Within r²SCAN+rVV10, C8H7BaNO5 in P-1 is found to have a nearest neighbours (O–H) of 0.98 Å, a nearest neighbours (N–H) of 1.02 Å, a nearest neighbours (C–H) of 1.08 Å, a nearest neighbours (C–O) of 1.25 Å, a nearest neighbours (C–C) of 1.39 Å and a nearest neighbours (C–N) of 1.39 Å. Ag3 In1 Mg2 in Cmmm was studied in DFT (r2SCAN), where its nearest neighbours (Mg–Ag) equals 2.84 Å and its nearest neighbours (Ag–In) equals 2.90 Å. Sr2Pt2In3 in C2/m was studied in DFT (r2SCAN), where its nearest neighbours (Pt–In) equals 2.76 Å and its nearest neighbours (Sr–Pt) equals 3.15 Å. InS in P-6m2 was studied in r²SCAN+rVV10, where its nearest neighbours (In–S) equals 2.52 Å. Within r²SCAN+U, Ba2 Cr1 F1 O3 in P4/nmm is found to have a nearest neighbours (Cr–O) of 1.90 Å, a nearest neighbours (Cr–F) of 2.48 Å and a nearest neighbours (Ba–O) of 2.63 Å. Within DFT (r2SCAN), Cu1 In1 S5 Sb2 in Cmc21 is found to have a nearest neighbours (Cu–S) of 2.28 Å, a nearest neighbours (In–S) of 2.50 Å and a nearest neighbours (Sb–S) of 2.56 Å. Fe2 Ni1 O8 P2 in P21 was studied in r²SCAN+U, where its nearest neighbours (P–O) equals 1.53 Å, its nearest neighbours (Ni–O) equals 2.02 Å and its nearest neighbours (Fe–O) equals 2.03 Å. Co1 Cu1 In1 Sc1 in F-43m was studied in DFT (r2SCAN), where its nearest neighbours (Co–In) equals 2.75 Å, its nearest neighbours (Sc–Co) equals 2.75 Å and its nearest neighbours (Sc–Cu) equals 2.75 Å. MnP3O9 in Pccn was studied in r²SCAN+U, where its nearest neighbours (P–O) equals 1.48 Å and its nearest neighbours (Mn–O) equals 1.90 Å. Within DFT (r2SCAN), Al1 Au2 Ba1 Mg1 in I-4m2 is found to have a nearest neighbours (Au–Al) of 2.68 Å, a nearest neighbours (Mg–Au) of 2.68 Å and a nearest neighbours (Ba–Au) of 3.52 Å. Se10 Ti5 V1 in P-1 was studied in DFT (r2SCAN), where its nearest neighbours (Ti–Se) equals 2.51 Å and its nearest neighbours (V–Se) equals 2.58 Å. Within r²SCAN+U, SrPb2PuO6 in C2/m is found to have a nearest neighbours (Pu–O) of 1.87 Å, a nearest neighbours (Pb–O) of 2.36 Å and a nearest neighbours (Sr–O) of 2.49 Å. I1 Ni1 O6 Rh1 in P-31c was studied in DFT (r2SCAN), where its nearest neighbours (I–O) equals 1.92 Å, its nearest neighbours (Rh–O) equals 2.01 Å and its nearest neighbours (Ni–O) equals 2.10 Å. La2 Pd1 Sn4 in Amm2 was studied in DFT (r2SCAN), where its nearest neighbours (Pd–Sn) equals 2.61 Å, its nearest neighbours (Sn–Sn) equals 2.90 Å and its nearest neighbours (La–Sn) equals 3.35 Å. Gd1 I6 Tl3 in C2 was studied in r²SCAN+rVV10, where its nearest neighbours (Gd–I) equals 3.05 Å and its nearest neighbours (Tl–I) equals 3.38 Å. Within DFT (r2SCAN), RhSiTe in P21/c is found to have a nearest neighbours (Rh–Si) of 2.37 Å and a nearest neighbours (Si–Te) of 2.66 Å. CrFePd6 in P4/mmm was studied in DFT (r2SCAN), where its nearest neighbours (Fe–Pd) equals 2.71 Å, its nearest neighbours (Pd–Pd) equals 2.71 Å and its nearest neighbours (Cr–Pd) equals 2.75 Å. Within DFT (r2SCAN), Ir2 Ni1 V3 in Cmmm is found to have a nearest neighbours (V–Ir) of 2.59 Å and a nearest neighbours (V–Ni) of 2.59 Å. C13H9BrN2O2 in P21 was studied in r²SCAN+rVV10, where its nearest neighbours (H–O) equals 0.99 Å, its nearest neighbours (C–H) equals 1.08 Å, its nearest neighbours (C–O) equals 1.23 Å, its nearest neighbours (N–N) equals 1.26 Å, its nearest neighbours (C–C) equals 1.37 Å and its nearest neighbours (C–Br) equals 1.90 Å. Within r²SCAN+U, Cu2 O24 P6 V3 W1 in P1 is found to have a nearest neighbours (P–O) of 1.49 Å, a nearest neighbours (V–O) of 1.87 Å, a nearest neighbours (W–O) of 1.87 Å and a nearest neighbours (Cu–O) of 1.94 Å. C16H15NO2S in P-1 was studied in r²SCAN+rVV10, where its nearest neighbours (C–H) equals 1.08 Å, its nearest neighbours (C–O) equals 1.21 Å, its nearest neighbours (C–N) equals 1.31 Å, its nearest neighbours (C–C) equals 1.38 Å and its nearest neighbours (N–S) equals 1.65 Å. Ac2H2TeS in P-3m1 was studied in DFT (r2SCAN), where its nearest neighbours (Ac–H) equals 2.50 Å, its nearest neighbours (Ac–S) equals 3.15 Å and its nearest neighbours (Ac–Te) equals 3.40 Å. Within DFT (r2SCAN), Fe2 Ga3 La3 in C2/m is found to have a nearest neighbours (Fe–Fe) of 2.45 Å, a nearest neighbours (Fe–Ga) of 2.49 Å, a nearest neighbours (La–Fe) of 2.75 Å and a nearest neighbours (La–Ga) of 3.19 Å. B2 O6 Pb1 Ti1 in R-3 was studied in DFT (r2SCAN), where its nearest neighbours (B–O) equals 1.37 Å, its nearest neighbours (Ti–O) equals 1.96 Å and its nearest neighbours (Pb–O) equals 2.59 Å. Within r²SCAN+rVV10, As2 Ba1 Pb2 in R-3m is found to have a nearest neighbours (Pb–As) of 2.88 Å and a nearest neighbours (Ba–As) of 3.27 Å. Ba2 H6 Li1 Na1 in Fm-3m was studied in DFT (r2SCAN), where its nearest neighbours (Li–H) equals 1.96 Å, its nearest neighbours (Na–H) equals 2.15 Å and its nearest neighbours (Ba–H) equals 2.91 Å. Within r²SCAN+U+rVV10, Cd2 Cl9 Fe1 Rb3 in C2/m is found to have a nearest neighbours (Fe–Cl) of 2.46 Å, a nearest neighbours (Cd–Cl) of 2.57 Å and a nearest neighbours (Rb–Cl) of 3.47 Å. Within r²SCAN+U+rVV10, Br7 K2 Mn2 in P-1 is found to have a nearest neighbours (Mn–Br) of 2.47 Å and a nearest neighbours (K–Br) of 3.19 Å. Ir1 La2 Zn16 in R3m was studied in DFT (r2SCAN), where its nearest neighbours (Zn–Zn) equals 2.54 Å, its nearest neighbours (Ir–Zn) equals 2.63 Å, its nearest neighbours (La–Ir) equals 3.06 Å and its nearest neighbours (La–Zn) equals 3.19 Å. Am1 O4 P1 in P21/c was studied in DFT (r2SCAN), where its nearest neighbours (P–O) equals 1.54 Å and its nearest neighbours (Am–O) equals 2.42 Å. Within r²SCAN+U, Cu1 Ge1 Ni2 O6 in R3 is found to have a nearest neighbours (Ge–O) of 1.85 Å, a nearest neighbours (Cu–O) of 1.95 Å and a nearest neighbours (Ni–O) of 1.95 Å. Rb3CuO3 in P-1 was studied in DFT (r2SCAN), where its nearest neighbours (Cu–O) equals 1.83 Å and its nearest neighbours (Rb–O) equals 2.71 Å.